First-principles data

AM05 gives the neutral point defect N_i in rhombohedral YScN2 [No. 160] (48 atoms per supercell) a total spin magnetic moment of the cell of 0.981 Bohr magnetons and a maximum local spin moment of 0.178 Bohr magnetons. HSE06 hybrid DFT gives the neutral point defect Va_P (site 1 of 2) in tetragonal In3PAsSb [No. 115] (24 atoms per supercell) (remark: doubtful) a total spin magnetic moment of the cell of 0.000 Bohr magnetons and a maximum local spin moment of 0.000 Bohr magnetons. BLYP predicts that the point defect In_Cr in L12 CrPt3 (substitution level 1/8) (remark: doubtful) has a total spin magnetic moment of the cell of 19.03 Bohr magnetons. TASK gives Fe substituting for Cd in wurtzite CdTe [P63mc] (1 in 18) a total spin magnetic moment of the cell of 4 Bohr magnetons and a maximum local spin moment of 3.547 Bohr magnetons.